Task: estimate the HSE06 ΔSCF on r2SCAN geometries result for the Mg–O complex (MgSi–ON) in β-silicon nitride (space group P63/m, hexagonal) (charge -1, on the N site with 3 Si at 1.73 Å, atom: N with 2 Si at 1.65 Å and 1 Mg at 1.93 Å, 1.9 Å from the defect) (remark: such values missed their lab check).
Answer: core-level N 1s binding-energy shift (relative to the same site in the perfect crystal) -2.17 eV and core-level N 1s binding-energy shift (relative to the mean over N's sites in the perfect crystal) -2.07 eV